Relaxed structures from a DFT study of the aqueous cleavage of the Ge-O bond of Ge(OGeH3)2(OH)-OGeH3 (a cluster model of GeO2) by HF with H3O⁺; 3 further explicit waters, its parts already together

They can include metastable forms and fragments. Learned potentials proposed many of the starting structures.

The reactants' complex (1 F, 4 Ge, 20 H and 8 O atoms, charge +1, singlet), relaxed in B3LYP-D4 in a continuum of water:
33
pbc="F F F"
O 1.817 -0.341 0.062
Ge 0.13 -0.92 0.117
O -0.1 -2.341 -0.882
Ge -0.797 -2.41 -2.577
O -0.202 -1.259 1.809
Ge -0.99 -2.737 2.566
O -0.912 0.414 -0.428
Ge -2.645 0.74 0.113
F 1.377 3.556 0.024
O 0.05 1.121 3.128
O 2.254 0.498 -2.521
O 0.401 2.23 -1.717
O 1.997 1.8 1.589
H 2.083 -0.092 -0.858
H -0.682 -3.896 -2.934
H -2.248 -1.917 -2.494
H 0.078 -1.508 -3.462
H -2.304 -2.979 1.813
H -1.192 -2.296 4.019
H 0.006 -3.894 2.414
H -3.232 1.531 -1.059
H -3.294 -0.633 0.322
H -2.543 1.558 1.407
H 1.926 -0.131 -3.186
H 1.215 1.616 2.229
H -0.183 1.556 -1.227
H -0.119 0.222 2.749
H -0.758 1.625 2.939
H 3.124 0.789 -2.839
H 1.132 1.674 -2.115
H 0.845 2.853 -0.954
H 1.729 2.593 0.949
H 2.037 0.979 1.003

The products' complex (1 F, 4 Ge, 20 H and 8 O atoms, charge +1, singlet), relaxed in B3LYP-D4 in a continuum of water:
33
pbc="F F F"
O 2.649 0.208 -1.605
Ge 0.944 -0.084 -1.884
O -0.021 1.385 -1.826
Ge -1.393 1.931 -2.949
O 0.203 -1.291 -0.856
Ge 0.845 -2.909 -0.245
O 0.93 0.748 2.145
Ge -0.001 -0.543 3.066
F 0.86 -0.642 -3.556
O -0.414 2.223 0.628
O -2.509 -0.938 -0.473
O -2.779 1.338 0.931
O 3.268 -0.146 1.001
H 2.907 0.083 -0.652
H -2.173 2.902 -2.059
H -2.173 0.668 -3.327
H -0.705 2.602 -4.143
H 1.661 -3.516 -1.393
H 1.692 -2.598 0.994
H -0.438 -3.678 0.077
H -0.861 0.272 4.038
H 1.05 -1.414 3.764
H -0.845 -1.33 2.055
H 0.177 1.616 1.248
H -0.204 1.958 -0.322
H -1.393 1.918 0.773
H 1.762 0.408 1.735
H -2.806 -1.71 0.032
H -1.541 -1.078 -0.604
H -3.44 1.888 0.482
H -2.739 0.487 0.413
H 3.431 -1.082 1.201
H 4.057 0.326 1.313

An intermediate (1 F, 4 Ge, 20 H and 8 O atoms, charge +1, singlet), relaxed in B3LYP-D4 in a continuum of water:
33
pbc="F F F"
O -0.479 -0.329 1.847
Ge -0.815 -0.078 0.093
O -2.314 0.633 -0.502
Ge -3.779 -0.222 -1.17
O 0.519 -0.469 -1.041
Ge 1.111 0.603 -2.415
O -0.153 1.759 0.294
Ge -1.107 3.338 0.047
F -1.475 -1.834 -0.029
O 2.216 -0.574 2.177
O 0.273 -3.792 0.617
O 2.301 1.97 1.108
O 2.118 -2.103 0.089
H -0.837 -1.186 2.129
H -4.422 -1.038 -0.04
H -3.333 -1.098 -2.35
H -4.668 0.948 -1.617
H 1.633 -0.412 -3.439
H -0.103 1.396 -2.908
H 2.223 1.496 -1.851
H -2.296 3.265 1.004
H -1.485 3.378 -1.433
H -0.068 4.395 0.441
H -0.469 -3.195 0.366
H 0.809 1.868 0.606
H 1.231 -0.485 2.242
H 2.534 -0.853 3.05
H 0.214 -4.552 0.016
H 1.466 -2.868 0.314
H 2.878 1.99 0.328
H 2.455 1.09 1.523
H 1.536 -1.448 -0.454
H 2.285 -1.6 0.958

An intermediate (1 F, 4 Ge, 20 H and 8 O atoms, charge +1, singlet), relaxed in B3LYP-D4 in a continuum of water:
33
pbc="F F F"
O -0.709 -1.662 0.617
Ge -0.593 -0.254 -0.504
O 1.211 -0.861 -0.981
Ge 1.816 -1.419 -2.65
O 0.066 1.265 0.185
Ge 1.345 2.337 -0.592
O -0.976 -0.364 -2.222
Ge -2.528 0.095 -3.062
F -2.343 0.254 -0.036
O -0.228 1.239 2.717
O -2.763 0.946 2.541
O 2.894 -0.934 0.994
O 0.821 -1.13 2.813
H -1.614 -1.728 0.964
H 0.919 -2.59 -3.052
H 3.259 -1.832 -2.337
H 1.717 -0.201 -3.567
H 1.176 2.19 -2.107
H 2.71 1.85 -0.09
H 0.988 3.733 -0.068
H -2.824 1.571 -2.758
H -3.641 -0.842 -2.571
H -2.183 -0.136 -4.54
H -3.139 0.203 3.04
H 1.893 -0.896 -0.227
H -1.25 1.12 2.778
H 0.186 0.334 2.923
H -0.066 1.348 1.704
H -2.75 0.655 1.6
H 2.29 -0.996 1.771
H 3.31 -0.06 1.064
H 0.754 -1.742 3.563
H 0.25 -1.493 2.089
